DFT results

When a Ba substitutional on Hf complexed with a Zr substitutional on Hf in monoclinic HfO2 (charge -2) is calculated with r2SCAN (remark: such values missed their lab check), the initial-state ΔBE(O 1s) vs. defect-free crystal (single atom at r = 4.3 Å from defect center) is -0.88 eV and the initial-state ΔBE(O 1s) vs. defect-free crystal (single atom at r = 4.4 Å from defect center) is -0.68 eV.
We ran r2SCAN on an Al substitutional on Y complexed with a F substitutional on O in cubic Y2O3 (space group Ia-3, cubic) (charge +1, on the Y site with 6 O at 2.25 to 2.33 Å) (remark: such values missed their lab check) and found that its initial-state ΔBE(O 1s) vs. defect-free crystal (single atom at r = 3.6 Å from defect center) is 0.29 eV, its initial-state ΔBE(O 1s) vs. defect-free crystal (single atom at r = 4.1 Å from defect center) is 0.26 eV and its O 1s ΔBE (initial state, defective minus perfect crystal, 2-atom average at 4.3 Å from the defect center) is 0.26 eV.
We ran r2SCAN on N on O's site next to Zr on Ga's site in β-Ga2O3 (space group C2/m) (charge 0, on the O site with 4 Ga at 1.87 to 2.07 Å and the Ga site with 6 O at 1.94 to 2.07 Å) (remark: such values missed their lab check) and found that its initial-state ΔBE(O 1s) vs. defect-free crystal (single atom at r = 2.2 Å from defect center) is 0.12 eV, its initial-state ΔBE(O 1s) vs. defect-free crystal (single atom at r = 2.3 Å from defect center) is -0.23 eV, its initial-state ΔBE(O 1s) vs. defect-free crystal (single atom at r = 2.4 Å from defect center) is 0.22 eV, its initial-state ΔBE(O 1s) vs. defect-free crystal (single atom at r = 2.5 Å from defect center) is -0.03 eV, its initial-state ΔBE(O 1s) vs. defect-free crystal (single atom at r = 3.0 Å from defect center) is -0.27 eV and its initial-state O 1s core-level binding energy shift relative to the pristine crystal, averaged over 3 atoms at 3.1 Å from the defect center (lower value of 2 inequivalent site types at that distance) is -0.07 eV.
We ran r2SCAN on a La substitutional on Zr complexed with an O vacancy defect in zircon-type ZrSiO4 (charge +1) (remark: such values missed their lab check) and found that its initial-state ΔBE(O 1s) vs. defect-free crystal (single atom at r = 3.5 Å from defect center) is 0.74 eV, its initial-state ΔBE(O 1s) vs. defect-free crystal (single atom at r = 4.9 Å from defect center) is 0.56 eV and its initial-state ΔBE(O 1s) vs. defect-free crystal (single atom at r = 5.1 Å from defect center) is 1.35 eV.
We ran r2SCAN on an Al substitutional on Hf complexed with a La substitutional on Zr in ordered Hf0.5Zr0.5O2 (space group Pc, monoclinic) (polar orthorhombic phase, Hf and Zr in alternate (001) planes, charge -2) (remark: such values missed their lab check) and found that its mean O 1s BE shift vs. defect-free bulk in the initial-state approximation (2 atoms 3.1 Å from the defect centre, higher-valued of 2 groups at this distance) is -0.38 eV, its initial-state ΔBE(O 1s) vs. defect-free crystal (single atom at r = 3.2 Å from defect center) is -0.52 eV, its initial-state ΔBE(O 1s) vs. defect-free crystal (single atom at r = 3.4 Å from defect center) is -0.37 eV, its initial-state ΔBE(O 1s) vs. defect-free crystal (single atom at r = 3.6 Å from defect center) is -0.23 eV, its initial-state ΔBE(O 1s) vs. defect-free crystal (single atom at r = 4.0 Å from defect center) is -0.40 eV and its initial-state ΔBE(O 1s) vs. defect-free crystal (single atom at r = 4.2 Å from defect center) is -0.57 eV.
We ran r2SCAN on a Ga substitutional on Zr complexed with a N substitutional on O in monoclinic ZrO2 (charge +2, on the O site with 3 Zr at 2.05 to 2.16 Å) (remark: such values missed their lab check) and found that its oxygen 1s initial-state chemical shift in binding energy, referenced to the perfect lattice, for the atom with the 2nd highest value among 3 distinct kinds lying 3.4 Å from the centre of the defect is 0.44 eV, its initial-state O 1s core-level binding-energy shift relative to the perfect crystal (single atom 3.4 Å from the defect center, highest value among 3 inequivalent sites at that distance) is 0.75 eV, its initial-state ΔBE(O 1s) vs. defect-free crystal (single atom at r = 4.2 Å from defect center) is 0.27 eV and its initial-state ΔBE(O 1s) vs. defect-free crystal (single atom at r = 5.4 Å from defect center) is 0.65 eV.
When Ir at an interstitial site in corundum (Al2O3) (charge +1) is calculated with r2SCAN (remark: such values missed their lab check), the initial-state O 1s core-level binding-energy shift relative to the perfect crystal (single atom 2.0 Å from the defect center, lower value of the 2 inequivalent sites at that distance) is 1.10 eV, the initial-state O 1s core-level shift (CLS, binding-energy scale) from pristine bulk for one atom in the shell 2.0 Å from the defect center, higher in value of the shell's 2 site classes is 1.19 eV, the initial-state O 1s core-level binding-energy shift relative to the perfect crystal (single atom 2.1 Å from the defect center, lower value of the 2 inequivalent sites at that distance) is 1.38 eV, the initial-state O 1s core-level shift (CLS, binding-energy scale) from pristine bulk for one atom in the shell 2.1 Å from the defect center, higher in value of the shell's 2 site classes is 1.50 eV, the initial-state ΔBE(O 1s) vs. defect-free crystal (single atom at r = 2.3 Å from defect center) is -0.14 eV and the initial-state ΔBE(O 1s) vs. defect-free crystal (single atom at r = 2.5 Å from defect center) is -0.08 eV.
When a P substitutional on Si complexed with an O vacancy defect in zircon-type HfSiO4 (charge +1) is calculated with r2SCAN (remark: such values missed their lab check), the initial-state ΔBE(O 1s) vs. defect-free crystal (single atom at r = 1.8 Å from defect center) is 0.92 eV, the O 1s ΔBE (initial state, defective minus perfect crystal, 2-atom average at 2.1 Å from the defect center) is 0.75 eV, the O 1s ΔBE (initial state, defective minus perfect crystal, 2-atom average at 2.9 Å from the defect center) is 0.36 eV, the initial-state O 1s core-level binding energy shift relative to the pristine crystal, averaged over 2 atoms at 3.0 Å from the defect center (lower value of 2 inequivalent site types at that distance) is 0.43 eV, the initial-state O 1s core-level shift (CLS, binding-energy scale) from pristine bulk for one atom in the shell 3.0 Å from the defect center, higher in value of the shell's 2 site classes is 0.63 eV and the initial-state ΔBE(Si 2p) vs. defect-free crystal (single atom at r = 3.3 Å from defect center) is 0.32 eV.
We ran r2SCAN on a Ge vacancy defect complexed with an O vacancy defect in quartz-type GeO2 (charge -2) (remark: such values missed their lab check; an unsure alignment) and found that its initial-state ΔBE(O 1s) vs. defect-free crystal (single atom at r = 6.4 Å from defect center) is -1.65 eV and its initial-state ΔBE(O 1s) vs. defect-free crystal (single atom at r = 6.8 Å from defect center) is -1.54 eV.
We ran r2SCAN on a Ga substitutional on Mg complexed with a Li substitutional on Mg in MgO (space group Fm-3m, cubic) (charge 0) (remark: such values missed their lab check) and found that its O 1s ΔBE (initial state, defective minus perfect crystal, 2-atom average at 1.5 Å from the defect center) is 0.30 eV, its initial-state O 1s core-level binding energy shift relative to the pristine crystal, averaged over 2 atoms at 2.6 Å from the defect center (lower value of 2 inequivalent site types at that distance) is -0.43 eV, its mean O 1s BE shift vs. defect-free bulk in the initial-state approximation (2 atoms 2.6 Å from the defect centre, higher-valued of 2 groups at this distance) is 0.60 eV, its initial-state O 1s core-level binding energy shift relative to the pristine crystal, averaged over 2 atoms at 3.3 Å from the defect center (lower value of 2 inequivalent site types at that distance) is -0.42 eV and its mean O 1s BE shift vs. defect-free bulk in the initial-state approximation (2 atoms 3.3 Å from the defect centre, higher-valued of 2 groups at this distance) is 0.54 eV.
When Ge on La's site next to Zr on La's site in hexagonal La2O3 (space group P-3m1) (charge +2) is calculated with r2SCAN (remark: such values missed their lab check), the O 1s ΔBE (initial state, defective minus perfect crystal, 2-atom average at 4.4 Å from the defect center) is -0.20 eV and the initial-state ΔBE(O 1s) vs. defect-free crystal (single atom at r = 5.2 Å from defect center) is -0.21 eV.
We ran r2SCAN on a Mg substitutional on Ti complexed with an Y substitutional on Ti in anatase TiO2 (space group I4_1/amd, tetragonal) (charge -1) (remark: such values missed their lab check) and found that its initial-state ΔBE(O 1s) vs. defect-free crystal (single atom at r = 0.9 Å from defect center) is 1.82 eV, its initial-state ΔBE(O 1s) vs. defect-free crystal (single atom at r = 2.3 Å from defect center) is 1.73 eV, its O 1s ΔBE (initial state, defective minus perfect crystal, 2-atom average at 2.6 Å from the defect center) is -0.43 eV, its initial-state ΔBE(O 1s) vs. defect-free crystal (single atom at r = 2.7 Å from defect center) is -0.49 eV, its O 1s ΔBE (initial state, defective minus perfect crystal, 2-atom average at 2.9 Å from the defect center) is -0.28 eV and its initial-state ΔBE(O 1s) vs. defect-free crystal (single atom at r = 3.0 Å from defect center) is -0.33 eV.